First-principles data

We ran DFT (r2SCAN) on Ti at the coincidence interface of Ru(0001) with O-terminated α-quartz SiO2(0001) (substituting on the most open Ru site, one solute atom per 0.82 nm², matched at 13:4 surface cells, rotated by 13.9°, SiO2 strained by -0.9% and -0.9%) (remark: not checked against measurements; an idealized interface, with no sites tried inside the SiO2; a lower, rearranged form isn't counted; the solute relaxes over 1 Å off that site) and found that its segregation energy from a substitutional site in bulk Ru (negative if bound) is -2.54 eV. When the reaction [C2H3O2]* + Ru(tmm)(CO)3 → [C2H3O2]Ru(tmm)(CO)2* + CO (Ru(tmm)(CO)3 = tricarbonyl(trimethylenemethane)ruthenium) at a full inhibitor layer of acetic acid (bound by AcOH + OH* → C2H3O2* + H2O; 3.8 per nm²) on amorphous RuO2 film on Ru(0001) bearing 3.8 OH/nm² (model of the native oxide on Ru) (1.57 nm² cell, gas at 10 Pa) is calculated with transition-state theory on rev-vdW-DF2//r²SCAN+rVV10 (remark: not checked against measurements; an unconfirmed saddle; its electronic state is in doubt; one patch of a glass that a learned potential made; with estimated vibrations), the log10 of the rate constant of the reaction from the adsorbed state in s⁻¹ (250 °C) is -6.2. When monoclinic (P21/c) HfO2 with Ti on 12.5% of the cation sites (stress-free, one quasi-random Hf28Ti4O64 cell) is calculated with r²SCAN+rVV10 (remark: not checked against measurements), the mean optical permittivity is 4.84. We ran DFT (r2SCAN) on an O atom (neighbours Zn at 2.01 Å (which has 4 O), In at 2.13 Å (5 O), In at 2.15 Å (5 O), Zn at 2.16 Å (4 O); 2.31 Å from the defect) at an O vacancy (charge +2; the missing O was bonded to 2 In, 1 Ga and 1 Zn; nearest metals In at 2.3 Å, In at 2.3 Å, Zn at 2.5 Å, Ga at 2.9 Å and In at 3.3 Å) in amorphous mixed oxide of indium, gallium and zinc in the atomic proportions 5:1:3 (remark: such values missed their lab check; a learned potential made the glass; the structure isn't a minimum in HSE06; includes a lasting rearrangement of the glass; the sign means little, as η is near 1) and found that its quadrupole coupling C_Q of ¹⁷O is -1.88 MHz and its field-gradient asymmetry η is 0.93. We ran RPBE//rev-vdW-DF2 on the reaction Ta((CH3)3CN)(N(CH3)2)2N* → Ta((CH3)3CN)(N(CH3)2)2* + N* on N-terminated ε-TaN(10-11) (remark: this method puts whole depositions too far uphill) and found that its reaction energy (each species adsorbed separately) is 0.07 eV. When wurtzite GaN alloyed with In at 8.33% of the cation sites (stress-free, one quasi-random Ga44In4N48 cell) is calculated with r²SCAN+rVV10 (remark: not checked against measurements), the static permittivity perpendicular to c (at fixed strain) is 9.82 and the static permittivity along c (at fixed strain) is 10.87. We ran DD-PBE0 on r²SCAN+rVV10 geometries on the 4-formula-unit SrTiO3 perovskite supercell with 3 Ba substituted for Sr (lowest arrangement found, (111) film at 0% biaxial strain, space group Pm) (remark: not checked against measurements; for one orientation of the dopants) and found that its calculated band gap is 3.71 eV. When an O atom (bonded to 2 In and 1 Ga at 1.84 to 2.11 Å) in amorphous mixed oxide of indium, gallium and zinc in the atomic proportions 3:1:1 (defect-free, quenched sample 3) is calculated with r²SCAN with semicore states (remark: such values missed their lab check; a learned potential made the glass), the quadrupole coupling C_Q of ¹⁷O is 4.41 MHz. We ran RPBE on rescaled r²SCAN geometries on an unsupported Ø 0.95 nm nanowire with [110] axial orientation, made of tetragonal tungsten disilicide (WSi2) (I4/mmm, No. 139) (24 atoms per repeat, as W8Si16) (remark: not checked against measurements; partly reconstructed from the ideal cut) and found that its excess energy over the bulk crystal (0 K) is 0.782 eV/atom and its excess energy per nominal surface area (0 K) is 2.17 J/m². When gaseous MoCp2(OMe)2 (name: bis(cyclopentadienyl)dimethoxomolybdenum) is calculated with binary-encounter-Bethe (BEB) theory on Hartree-Fock orbitals with an ωB97M-V threshold (remark: not checked against measurements; Hartree-Fock's electronic state may differ from DFT's), the total electron-impact ionization cross section at 8 eV is 0.430 Å², the total electron-impact ionization cross section at 10 eV is 1.30 Å², the total electron-impact ionization cross section at 12 eV is 3.02 Å², the total electron-impact ionization cross section at 15 eV is 6.11 Å², the total electron-impact ionization cross section at 20 eV is 13.1 Å² and the total electron-impact ionization cross section at 30 eV is 23.9 Å². When Si-O bond breaking by OH⁻(aq) in a cluster model of hydrogen silsesquioxane (SiH2(OSiH3)-OSiH3) (3 further explicit waters, etchant at 1 mol/L, associative path) is calculated with ωB97M-V/C-PCM//B3LYP-D4 (remark: this method missed its lab check), the Gibbs energy barrier at 25 °C (largest rise from the reactants or any minimum reached first) is 44.2 kJ/mol and the log10 of the Eyring rate per bond in s⁻¹ (25 °C, 1 mol/L of etchant) is 5.0. We ran LAK on r²SCAN geometries on an O atom (bonded to 3 In and 1 Zn at 2.08 to 2.29 Å) in amorphous mixed oxide of indium, gallium and zinc in the atomic proportions 4:1:1 (defect-free, quenched sample 3) (remark: such values missed their lab check; a learned potential made the glass) and found that its quadrupole coupling C_Q of ¹⁷O is 2.81 MHz.